Crystal; Space group; System; Functional; Remark; Result
titanium carbide; Fm3̄m, No. 225; Cl randomly substituted for C, c = 5.8/100 per lattice site, or 12% relative to C sites only; LDA on PBEsol geometries; -; density of states at the Fermi level 0.27 states/(eV atom)
(101) surface of α-cristobalite SiO₂ with a single-silanol density of 4.9 nm⁻²; -; "N atom (in a molecule with no bond to the surface; bonded to 2 C and Sn) of intact adsorbed Sn(NMe2)4, areal coverage of 0.61 per square nanometer"; r²SCAN ΔSCF on r²SCAN+rVV10 geometries; its lab check passed, but had no case like this; core-level N 1s binding energy (from the vacuum level of the adsorbate-free surface, calibrated to one measured line) 404.26 eV
bare amorphous InGaZnO4; -; Si atom (bonded to H and 3 C) of intact adsorbed SiHMe3, coverage 0.86 per nm²; PBEsol ΔSCF on r²SCAN+rVV10 geometries; "not checked against measurements; one small patch, and a learned potential made the glass; at best metastable, as a reacted form is lower"; core-level Si 2p3/2 binding-energy shift (relative to Si bonded to H and 3 C in gaseous SiHMe3) 0.53 eV
gas-phase ligand exchange Rh(acac)(cod) + Zn(C2H5)2 → Rh(C2H5)(cod) + Zn(C2H5)(acac); -; acac: acetylacetonate, cod: 1,5-cyclooctadiene; ωB97M-V//ωB97X-D3(BJ); -; "Eckart tunneling factor at the highest transition state (100 °C) 1; Eckart tunneling factor at the highest transition state (200 °C) 1; Eckart tunneling factor at the highest transition state (300 °C) 1; Eckart tunneling factor at the highest transition state (400 °C) 1"
reaction Ru(tmm)(CO)3(g) + 4 NH3(g) → Ru(s) + 4 HCN(g) + 3 CO(g) + 7 H2(g); -; tmm: trimethylenemethane; ωB97M-V with measured sublimation enthalpies; this method missed its lab check; reaction enthalpy at 298 K 8.01 eV
gas-phase reaction TaCl4(NEt2) → TaCl3(NEt2) + Cl; -; -; a collision-limit estimate on r²SCAN-D4//PBE0-D3(BJ); not checked against measurements; "log10 of an upper bound on the high-pressure rate constant in s⁻¹ (200 °C) -23.8; log10 of an upper bound on the high-pressure rate constant in s⁻¹ (300 °C) -16.6; log10 of an upper bound on the high-pressure rate constant in s⁻¹ (400 °C) -11.6"
amorphous Si3N4 with 4.3 NH2 and 4.3 NH per nm²; -; reaction N-H* + ZrCp(NMe2)3 → N-Zr(C5H5)(NMe2)2* + HNMe2 (ZrCp(NMe2)3 = (cyclopentadienyl)tris(dimethylamido)zirconium), 1.16 nm² cell; rev-vdW-DF2//r²SCAN+rVV10; "not checked against measurements; its edge-sharing tetrahedra may be unusually reactive; one patch of a glass that a learned potential made; the slab has a lower form"; "reaction energy (from the separated reactants to the adsorbed products) -0.87 eV; reaction energy (from the separated reactants to the separated products) -0.72 eV; desorption energy of the gaseous product 0.16 eV"
3C-SiC; F-43m; Co on C's site, charge +1, Co relaxed off the site, like an interstitial beside a vacancy, no free-carrier scattering, 1e20 defects/cm³; r²SCAN + T-matrix and Boltzmann transport; "this method missed its lab check on dopants that give free carriers; may not be converged in the phonon mesh"; lattice thermal conductivity at 300 K (with only the defect's mass change) 267 W/(m K)
amorphous organosilicate dielectric (SiCOH) averaging 0.33 methyl groups per silicon atom (simulated as Si₃₀C₁₀O₅₅H₃₀); -; one NH3 molecule, saddle point at a single cell's diffusion bottleneck, whose center is 1.92 Å from the closest atom of the guest-free glass, closest contact d(N–H) = 2.20 Å; r²SCAN+rVV10; the glass is a bond-switching model; "harmonic wavenumber of the guest with the glass held still (7th highest mode) 300 cm-1; harmonic wavenumber of the guest with the glass held still (8th highest mode) 240 cm-1; harmonic wavenumber of the guest with the glass held still (9th highest mode) 190 cm-1; harmonic wavenumber of the guest with the glass held still (10th highest mode) 160 cm-1; harmonic wavenumber of the guest with the glass held still (11th highest mode) 100 cm-1"
regular Si-Si bond with added O near the interface of Si4O5N2 on Si(001); -; distance from interface 1 into the Si: 1.0 Å; HSE06; one site in one model; "net spin moment (charge state 0) 0.00 μB; length of the O atom's shortest bond, to Si (charge state 0) 1.629 Å; intrinsic atomic orbital (IAO) charge of the O atom (charge state 0) -0.90 e"
m-Hf₀.₅Zr₀.₅O₂ (110) slab in vacuum (P21/c, 4 cation layers); -; alternating Hf and Zr planes, bare surfaces; one-shot HSE06 on r²SCAN+rVV10 orbitals and geometries; "this method missed its lab check; the k-mesh can miss a band edge"; ionisation energy (from the bulk band edge, mean of both faces) 6.94 eV
the gas-phase dissociation Ge(NMe2)4 → Ge(NMe2)3 + NMe2; -; -; PBE0-D3(BJ)//ωB97X-D3(BJ); not checked against measurements; bond dissociation energy at 0 K 2.90 eV
decomposition of surface-bound PH₂ to surface-bound PH and hydrogen adatom on Mo(110); -; -; rev-vdW-DF2; this method missed its lab check; activation barrier from the adsorbed reactant 0.01 eV
the gas-phase dissociation Sn(allyl)Me3 → Sn(allyl)Me2 + CH3; -; -; ωB97M-V//ωB97X-D3(BJ); not checked against measurements; bond dissociation energy at 0 K 2.95 eV
decomposition of surface-bound CH₃CH₂CH₂CH to CH₃CH₂CH₂C* and H* on Ru/Si-terminated CsCl-type RuSi (110); -; -; optB88-vdW//rev-vdW-DF2; the same calculation in rev-vdW-DF2 missed its lab check; activation barrier from the adsorbed reactant 0.20 eV
clean RuAl(110); -; Br atom (bonded to 2 Ru and Al of the surface) of reacted HBr (split into Br (on Al and Ru) and H (on Ru)), areal coverage of 1.00 per square nanometer; PBEsol ΔSCF on r²SCAN+rVV10 geometries; "not checked against measurements; other products may be lower"; core-level Br 3d5/2 binding-energy shift (relative to Br bonded to H in gaseous HBr, after adding the adsorbate-free surface's work function) -3.40 eV
bare NiSi(010), in the setting Pnma, whose b is the shortest axis; -; "surface Si atom (bonded to 4 Ni and Si, and to N of the adsorbate; 0.2 Å above the adsorbate-free surface's top heavy atom) beside intact adsorbed SiMe3(NMe2), coverage 0.89 per nm²"; r²SCAN+rVV10; "the thin slab distorts; the surface is metastable, as it has a lower form"; "shortest bond length Si-Ni 2.26 Å; longest bond length Si-Ni 2.42 Å; bond length Si-Si 2.50 Å; bond length Si-N (to the adsorbate) 2.02 Å"
amorphous In-Ga-Zn oxide (In:Ga:Zn = 2:1:1); -; "O atom (bonded to 3 In and 1 Zn; to 2 In and 1 Zn without the defect; 3.32 Å from the defect) at an O vacancy (charge +2; the missing O was bonded to 3 In and 1 Zn; nearest metals In at 2.1 Å, In at 2.4 Å, Zn at 2.5 Å, In at 2.8 Å and Zn at 3.1 Å)"; r2SCAN; "not checked against measurements; a learned potential made the glass; includes a lasting rearrangement of the glass; without the cell's charged background, about 0.2 eV higher per unit of positive charge; with the core hole its sign may differ"; "initial-state O 1s binding-energy shift (relative to its element's mean in the defect-free film) 0.24 eV; initial-state O 1s binding-energy shift (relative to the same atom without the defect) 0.11 eV"
monoclinic gallium oxide; -; pair made of a Ga interstitial and O-site C, net charge +1, O and Ga sites with coordination numbers 3 and 4 respectively, near-Cs geometry of C1 symmetry; HSE06 at r²SCAN's lattice; -; mean distance from C to 2 Ga neighbours (for the defect's C) 1.851 Å
TaSi2; P6222; Cu migration by the vacancy mechanism, on Si's site, paired with a vacancy of Si; PBEsol on r²SCAN geometries; not checked against measurements; solute-vacancy binding energy (positive if they attract) -0.11 eV
Al(CH₂CHCH₂)I₂ on the Al/Co-terminated (110) surface of CoAl; -; -; RPBE//rev-vdW-DF2; "the same calculation in rev-vdW-DF2 missed its lab check on binding energies; an adsorbate has partly split; close to its periodic image, so may depend on the cell's size; some starts fell apart, so it may be short-lived"; "harmonic free energy of adsorption at 10 Pa (200 °C) 0.04 eV; harmonic free energy of adsorption at 10 Pa (300 °C) 0.37 eV; harmonic free energy of adsorption at 10 Pa (400 °C) 0.69 eV"
a free-standing (111) film of 4 cation layers cut from cubic (Fm-3m) HfO2; -; bare, held to its symmetry; HSE06 on r²SCAN+rVV10 geometries; "not checked against measurements; keeps its phase only while its symmetry is held; the k-mesh can miss a band edge"; electron affinity (from the bulk band edge, mean of both faces) 2.48 eV
wurtzite AlN; P63mc; Sc on Al's site, in its lowest form at each charge; r2SCAN; not checked against measurements; "lowest principal value of the elastic dipole (positive if it expands the crystal) (charge 0) 6.5 eV; middle principal value of the elastic dipole (positive if it expands the crystal) (charge 0) 10.8 eV; highest principal value of the elastic dipole (positive if it expands the crystal) (charge 0) 10.8 eV"
*SiH₃SiH → *SiH₃ + *SiH on the Si-terminated (111) facet of NiSi₂; -; -; optB88-vdW//rev-vdW-DF2; not checked against measurements; reaction energy (each species adsorbed separately) -0.30 eV
carbon–sulfur neutral-atom pair in isolation; -; CM-frame energies, classical scattering off the repulsive wall of the lowest electronic state found; scalar-relativistic Hartree-Fock; "not checked against measurements; the basis may hold a barely bound electron too tightly"; momentum-transfer cross section (at 3000 eV) 0.154 Å²
wurtzite GaN with 4.17% B on the cation sublattice; -; (0001)-oriented film at -1% biaxial strain, single Ga₄₆B₂N₄₈ special quasirandom structure, monodomain; LDA; the same calculation in r2SCAN+rVV10 missed its lab check; piezoelectric constant d33,f of a clamped film (along its normal) 1.50 pm/V
gas-phase silylation Ru(C2H5)Cp(CO)2 + Si2H6 → Ru(SiH3)Cp(CO)2 + SiH3CH2CH3; -; -; transition-state theory with Eckart tunneling on PW6B95-D3(BJ)//ωB97X-D3(BJ); "not checked against measurements; part of the path wasn't followed, so the barrier may be higher"; "log10 of the rate constant in cm³ molecule⁻¹ s⁻¹ (100 °C, high-pressure limit) -40.0; log10 of the rate constant in cm³ molecule⁻¹ s⁻¹ (200 °C, high-pressure limit) -34.8; log10 of the rate constant in cm³ molecule⁻¹ s⁻¹ (300 °C, high-pressure limit) -31.4; log10 of the rate constant in cm³ molecule⁻¹ s⁻¹ (400 °C, high-pressure limit) -29.0"
a Si dangling bond (backed by two Si and one O) near the interface of HfO2/SiO2 on Si(001); -; 0.6 Å into the Si from interface 1, the upper (001) face of Si against SiO2, total charge 0, reaction: Si-H + HCl → Si-Cl + H2; HISS + transition-state theory with a kT/h prefactor; "one path at one site in one model; the products have a lower arrangement; not checked against measurements"; "log10 of the zero-point-corrected reverse rate per second (at 125 °C) -12.5; log10 of the zero-point-corrected reverse rate per second (at 400 °C) -1.9"
the reaction Al(CH3CH(CH2)CH3)3I* → Al(CH3CH(CH2)CH3)3* + I* on Al/Sc-terminated Al3Sc(111); -; -; RPBE//rev-vdW-DF2; "this method puts whole depositions too far uphill; an adsorbate has partly split"; reaction energy (each species adsorbed separately) -0.17 eV
bare TiN(100); -; "reaction Ru(tmm)(CO)3 → Ru(tmm)(CO)2* + CO* (Ru(tmm)(CO)3 = tricarbonyl(trimethylenemethane)ruthenium) at a full inhibitor layer of benzenethiol (bound by PhSH → C6H5S* + ½ H2; 2.8 per nm²), 1.78 nm² cell"; optB88-vdW//r²SCAN+rVV10; "not checked against measurements; other bonds change too"; reaction energy (from the separated reactants to the adsorbed products) -0.01 eV
the gas-phase reaction Ru(EtCp)2 + H2O → Ru(EtCp)(OH) + EtCpH; -; -; transition-state theory on r²SCAN-D4//PBE0-D3(BJ); "not checked against measurements; the saddle lies below the separated products; the barrier from the reactants' complex may be much higher"; "log10 of the rate per molecule in s⁻¹ under 100 Pa of the co-reactant (200 °C) -17.5; log10 of the rate per molecule in s⁻¹ under 100 Pa of the co-reactant (300 °C) -12.7; log10 of the rate per molecule in s⁻¹ under 100 Pa of the co-reactant (400 °C) -10.2"
short-circuited Al(111)/wurtzite Al₀.₆₇Sc₀.₃₃N(0001)/Al(111) capacitor; -; 8 cation planes thick, ordered alloy with zigzag chains of the rarer cation, fcc Al strained to fit the film, abrupt single-domain model, with 1 N removed and 1 O added for each outermost cation at its top interface, polarized toward the top interface; TASK on r²SCAN+rVV10 geometries; "not checked against measurements; an electrode reconstructed; carriers spilled into the film in r2SCAN+rVV10, so barriers and fields reflect a pinned band edge, not the interface; an electrode reconstructed in the reference capacitor"; shift of the top interface's electron barrier from the stoichiometric interface's -1.89 eV